1. ScPS2 (space group Cm, no. 8): HSE06 formation energy -1.27 eV per atom